First-principles data

r²SCAN gives ZrPo (P63/mmc, #194) a resistivity times mean free path along worst axis of 37.3 ×10⁻¹⁶ Ω m².